Compound & System & Functional & Remark & Quadrupole coupling eQVzz/h of ²⁵Mg [MHz] & Net spin on the atom (in its Voronoi cell) [electrons] \\
\hline
rock-salt MgO & B on the Mg site adjacent to B on the Mg site (B(Mg)–B(Mg)), charge +1, spin 1/2, about C2 symmetry, nucleus: Mg with 6 O at 2.00 to 2.15 Å and 1 B at 2.43 Å, 2.43 Å from the atom with the most spin, mean of 2 alike & DD-PBE0 on HSE06 geometries & this charge is never the stable one & -5.51 & 0.002 \\